Computed values

Calculations on SnHgK2SSe3 (Cm) with r²SCAN yield a formation energy from the elements of -0.82 eV atom⁻¹.